[LAK on r²SCAN geometries] amorphous In-Zn-O with In:Zn = 1:2, Zn atom (bonded to 5 O; 2.30 Å from the defect) at an O vacancy (charge +2; the missing O was bonded to 2 In and 2 Zn; nearest metals Zn at 2.3 Å, Zn at 2.3 Å, In at 2.7 Å, In at 3.0 Å and Zn at 3.0 Å) (remark: such values missed their lab check; a learned potential made the glass): nuclear quadrupole coupling constant C_Q of ⁶⁷Zn = 21.3 MHz
[HSE06 on r²SCAN geometries] amorphous Ga-Zn-O with Ga:Zn = 1:2, Zn atom (neighbours O at 1.96, 1.97, 2.02 and 2.06 Å; nearest metal Zn at 2.86 Å; 3.05 Å from the defect) at interstitial H (charge +1; as a hydroxyl; nearest metals Zn at 2.3 Å, Zn at 2.4 Å, Ga at 2.6 Å, Zn at 2.7 Å and Zn at 3.1 Å) (remark: such values missed their lab check; a learned potential made the glass; includes a lasting rearrangement of the glass): nuclear quadrupole coupling constant C_Q of ⁶⁷Zn = -16.4 MHz, EFG asymmetry parameter η = 0.62
[DFT (r2SCAN)] amorphous 1:3:6 indium-gallium-zinc oxide, Zn atom (bonded to 4 O at 1.92 to 2.05 Å) (the higher in coupling of 2 such), sample 7, generated by quenching, no defect introduced (remark: such values missed their lab check; a learned potential made the glass): nuclear quadrupole coupling constant C_Q of ⁶⁷Zn = 27.5 MHz, EFG asymmetry parameter η = 0.45
[HSE06 on r²SCAN geometries] amorphous In-Zn-O with In:Zn = 1:5, Zn atom (bonded to 4 O; 3.95 Å from the defect) at an O vacancy holding one H (charge +1; as H on metal; the missing O was bonded to 4 Zn; nearest metals Zn at 1.9 Å, Zn at 2.0 Å, Zn at 2.1 Å, Zn at 3.1 Å and Zn at 3.1 Å) (remark: such values missed their lab check; a learned potential made the glass): nuclear quadrupole coupling constant C_Q of ⁶⁷Zn = 23.7 MHz
[DFT (r2SCAN)] amorphous 2:1:3 indium-gallium-zinc oxide, Zn atom (bonded to 4 O; 3.63 Å from the defect) at an O vacancy holding two H (charge +2; as one H on metal and a hydroxyl; the missing O was bonded to 4 In; nearest metals In at 2.2 Å, In at 2.2 Å, In at 2.5 Å, Zn at 3.0 Å and In at 3.1 Å) (remark: such values missed their lab check; a learned potential made the glass; includes a lasting rearrangement of the glass): nuclear quadrupole coupling constant C_Q of ⁶⁷Zn = 15.8 MHz, EFG asymmetry parameter η = 0.64
[HSE06 on r²SCAN geometries] amorphous 2:3:1 indium-gallium-zinc oxide, Zn atom (bonded to 5 O at 2.02 to 2.17 Å), sample 5, generated by quenching, no defect introduced (remark: such values missed their lab check; a learned potential made the glass): nuclear quadrupole coupling constant C_Q of ⁶⁷Zn = -9.1 MHz
[HSE06 on r²SCAN geometries] amorphous 3:2:1 indium-gallium-zinc oxide, Zn atom (bonded to 4 O; 3.56 Å from the defect) at an O vacancy holding one H (charge -1; as H on metal; the missing O was bonded to 2 In and 1 Ga; nearest metals Ga at 1.7 Å, In at 1.8 Å, In at 2.2 Å, Ga at 3.1 Å and Ga at 3.4 Å) (remark: such values missed their lab check; a learned potential made the glass; it may ionize in a larger cell; metals trap two of the electrons, and in HSE06 such forms are almost never as stable as charge +1): nuclear quadrupole coupling constant C_Q of ⁶⁷Zn = 24.9 MHz
[HSE06 on r²SCAN geometries] amorphous Ga-Zn-O with Ga:Zn = 1:5, Zn atom (neighbours O at 1.93, 1.99 and 2.13 Å; H at 1.61 Å; nearest metal Ga at 2.69 Å; 1.61 Å from the defect) at an O vacancy holding one H (charge -1; as H on metal; the missing O was bonded to 1 Ga and 3 Zn; nearest metals Ga at 1.6 Å, Zn at 1.8 Å, Zn at 2.1 Å, Zn at 2.7 Å and Ga at 3.2 Å) (remark: such values missed their lab check; a learned potential made the glass; metals trap two of the electrons, and in HSE06 such forms are almost never as stable as charge +1): nuclear quadrupole coupling constant C_Q of ⁶⁷Zn = 22.1 MHz, EFG asymmetry parameter η = 0.69